formula, space group, case, functional, calculated lowest direct band-gap energy E_dir [eV], expt.
4H-SiC, P63mc, "+4.5% biaxial strain in the (0001) plane, other dimensions held", HSE06@PBE, 4.112, "unstrained SiC (cubic, F-43m): smallest direct gap 6.0 eV (300 K)"
orthorhombic BaPbSn₂O₆, "Amm2, #38", +1% biaxial strain in the (001) plane, PBE+D3(BJ), 1.667, -
Mg7ZnO8, P2/m, -, PBE0@PBE, 6.198, -
trigonal GaAlBN₃, "P3m1, #156", -, PBE, 3.186, -